First-principles data

VGaF3 (space group No. 221) by PBEsol+U => largest single-site spin moment (m_max) 2.726 μB
VWMnGe (space group No. 216) by SOGGA (remark: not the ground state; doubtful) => volume 13.1 Å3/atom